Calculated properties

At the r²SCAN+rVV10 level, the reaction In-O + H2S → In-SH + H-O of one molecule with one In-O bond in amorphous phase of In2O3 (final state of the reaction at one typical site: 2.14 Å bond, attacked In with 6 O neighbors, leaving O with 3 In neighbors, angles to the bond 100° and 118°) (remark: a learned potential made the glass; other bonds change too; the molecule falls apart with no barrier; the attacked bond doesn't fully break) shows a Bader charge of the attacked In of 1.90 e, a Bader charge of the leaving O of -1.31 e, a Bader charge of the molecule's S of -0.45 e and a Bader charge of the transferred H of 0.61 e.
According to r²SCAN+rVV10, the reaction In-O + H2 → In-H + H-O of one molecule with one In-O bond in amorphous InGaZnO4 (at one 2.2 Å bond picked for a low transition state, with the attacked In bonded to 5 O, and the leaving O to 2 Zn and 2 In at angles of 103°, 104° and 105° to the bond, with the molecule beside it, before it reacts) (remark: a learned potential made the glass; other bonds change too) has a Bader charge of the attacked In of 1.91 e, a Bader charge of the leaving O of -1.24 e, a Bader charge of the molecule's attacking H of -0.04 e and a Bader charge of the transferred H of 0.03 e.